| Formula | Symmetry | System | Functional | 365 nm refractive index (RI) of the film | Extinction coefficient k of the film at 365 nm |
|---|---|---|---|---|---|
| tetragonal SnCd₅Li₆Sb₄ | I-4 | gap: own, wavelength: 365, period: 100, width: 30, height: 150 | r²SCAN+rVV10, with independent particles | 3.88 | 2.81 |